[PBEsol] ZrO2 in the tetragonal P42/nmc phase with 3.12% gallium and 3.12% niobium substitution on the cation sublattice, stress-free, Zr30GaNbO64 SQS supercell, one configuration (remark: not checked against measurements): mean optical permittivity = 5.59
[r2SCAN+rVV10] short-circuited Ru(0001)/Pca2_1-Hf0.5Zr0.5O2(111)/Ru(0001) heterostructure, 6 cation layers, ordered alloy, hcp Ru strained to match the film, abrupt interfaces, single domain, polarization referenced to cubic fluorite (remark: not checked against measurements): out-of-plane zero-field polarization of the structure in the film's middle (counted from cubic fluorite) = 34.7 μC/cm², electric displacement field in the film's middle = 35.4 μC/cm², out-of-plane strain in the film's middle (relative to the bulk at the same in-plane lattice) = 0.0 %, mean out-of-plane polar cation-anion offset in the bulk = 0.17 Å